DFT results

Crystal & Symmetry & Functional & Unscreened free-carrier plasma energy ħω_p [eV] & Smallest eigenvalue of the unscreened plasma frequency tensor [eV] & Lowest plasmon excitation energy [eV] & −ε1/ε2 at 633 nm & Solar absorptance at zero transmittance [%] & Daylight transmission at 10 nm thickness [%] \\
\hline
Ga2Sn2Bi & P4/mbm & r²SCAN+rVV10 & 7.13 & 6.36 & 13.55 & 1.8 & 14 & 12 \\